SnMoN2 (Pmn21) by r2SCAN+rVV10 → ΔHf -0.27 eV per atom
tetragonal Li₆Cu₅AuAs₂OCl₂ (P4/mmm) by r²SCAN → decomposition energy ΔEd (compound minus competing phases) 28 meV atom⁻¹, Fermi-level density of states 0.20 per eV per atom